First-principles data

Al2BiSe (space group R-3m); MS-B86bl; volume: 22.9 A^3/atom
Na3BiS4 (space group I-42m); PBEsol; volume: 29.5 A^3/atom
ordered Cs0.5Rb0.5In0.5Ga0.5O2 (space group I-4), at 3 GPa; r²SCAN; volume: 17.8 A^3/atom
SrMg3Ga (space group Cmcm); PBEsol; volume: 26.1 A^3/atom